TlHgInBrCl5 (P1)
functional: LAK
remark: doubtful: it includes the strain energy of another functional's geometry
E_form: -1.2 eV atom⁻¹

tetragonal Hf4Ta3MoNb4 (I4mm)
functional: TM
remark: doubtful: it includes the strain energy of another functional's geometry
E_form: 0.1 eV atom⁻¹

tetragonal Pb4CdS5 (I4/m)
functional: LDA
remark: doubtful: it includes the strain energy of another functional's geometry
E_form: -0.6 eV atom⁻¹

orthorhombic Ba2CaPbTi4O12 (Fmm2)
functional: HSE06
E_form: -3.0 eV atom⁻¹

Mn4ZnGaC2 (P-6m2)
functional: BEEF-vdW
remark: doubtful: it includes the strain energy of another functional's geometry
E_form: -0.1 eV atom⁻¹

hexagonal MgPdGa (P-62m)
functional: r2SCAN-L
E_form: -0.5 eV atom⁻¹

Mo2GaC MAX phase
functional: LDA
remark: doubtful: it includes the strain energy of another functional's geometry
E_form: -0.2 eV atom⁻¹

trigonal Ba2SrV3O9 (P-3m1)
functional: PBEsol
remark: doubtful
E_form: -2.8 eV atom⁻¹

orthorhombic TiSe5 (Cmcm)
functional: rSCAN
remark: doubtful: it includes the strain energy of another functional's geometry
E_form: -0.6 eV atom⁻¹

Sn3GeTe4 (Amm2)
functional: vdW-DF
E_form: -0.2 eV atom⁻¹

orthorhombic ZrUS2Se2 (Pmn2_1)
functional: r²SCAN
E_form: -1.6 eV atom⁻¹

Ta2Nb5N7 (P-6m2)
functional: SG4
E_form: -1.3 eV atom⁻¹

hexagonal Y3Sc3RhPbSi (P-6)
functional: optPBE-vdW
E_form: -0.6 eV atom⁻¹

In2MnZr2S6 (C2/m)
functional: r²SCAN
remark: not the ground state
E_form: -1.3 eV atom⁻¹

monoclinic ordered LiGaSe0.5Te1.5 (C2)
functional: r²SCAN
E_form: -0.8 eV atom⁻¹

Pb2HgSnTe2Se2 (P2/m)
functional: HSE06
remark: doubtful: it includes the strain energy of another functional's geometry
E_form: -0.3 eV atom⁻¹

rhombohedral BaMgCu2 (R-3m)
functional: r²SCAN
E_form: 0.0 eV atom⁻¹

tetragonal Ti2VGe2 (P4/mbm)
functional: r2SCAN+D3(BJ)-ATM
remark: doubtful: it includes the strain energy of another functional's geometry
E_form: -0.6 eV atom⁻¹

tetragonal AuAl (P4/nmm)
functional: rMS-RPBEl
remark: doubtful: it includes the strain energy of another functional's geometry
E_form: -0.5 eV atom⁻¹
experiment: AuAl (phase not stated): formation enthalpy = -18.5 kcal/mol (298 K)

Ru4Si3Ge3 (C222)
functional: r²SCAN
E_form: -0.4 eV atom⁻¹

Bi2Te2Se (Cm)
functional: optB86b-vdW
E_form: -0.3 eV atom⁻¹
experiment: Bi2Te2Se (R-3m): formation enthalpy = -112 kJ/mol, or -0.232 eV/atom

orthorhombic ordered Ga0.5Al0.5P0.25Sb0.5As0.25 (Pmm2)
functional: HSE06
E_form: -0.4 eV atom⁻¹

Ba2ZnSi2O7 (C2/c)
functional: HSE06
E_form: -2.9 eV atom⁻¹

In3GaTe3Se, sheet
functional: r²SCAN
E_form: -0.5 eV atom⁻¹